DFT results

YMn2GeSi, (100)-oriented film, about 8 Å thick, with Cr for the outermost Mn by AM05 → work function 3.82 eV
MgY4In3, (100)-oriented film, about 10 Å thick ({110} on the underlying cubic axes), with Ga for the outermost In by PBEsol → work function 3.60 eV
Ge8SiC in Imm2 by GFN1-xTB (tight binding) → density of states within about 0.4 eV of the Fermi level 0.097 states/eV per atom
Co3Rh5Zn4B4 in P1 by HSE06 (remark: doubtful: it includes the strain energy of another functional's geometry) → energy of mixing from Rh2ZnB and Co2ZnB in the Cmcm structure 29.98 meV/atom
InGa2Te4 (101) in I-42m, 10.9 Å film by AM05 → electron affinity 4.47 eV
Sr2CrNbO6 in Fm-3m by r2SCAN (remark: not the ground state) → formation energy -3.12 eV/atom
Mo2SSe2Te in P-6m2, neutral S vacancy, 36-atom cell, from the pure elements by r2SCAN (remark: doubtful: it includes the strain energy of another functional's geometry) → formation energy 3.41 eV
WCo4NiSi9 in R3m, neutral Co-site vacancy (V_Co) (site 1 of 4), 45-atom cell by OFR2 → density of states within about 0.4 eV of the Fermi level 0.332 states/eV per atom
HfPt6Ga in P4/mmm, neutral Ga on the Pt site (Ga_Pt) (next to 4 Hf and 8 Pt), 32-atom cell, from the pure elements by rMS-RPBEl (remark: doubtful: it includes the strain energy of another functional's geometry) → formation energy 0.27 eV
Hf9Se2S16 in C2/m, middle pair by DD-r2SCANH → computed widest gap near the Fermi level 2.144 eV, computed gap between filled and empty levels 2.144 eV
Rb2TeBr4I2 in I4/m by BEEF-vdW → mean electron effective mass 0.61 m_e
FeCoNi3 (110) in Cmcm, 13.8 Å film by LDA → computed band gap 0.00 eV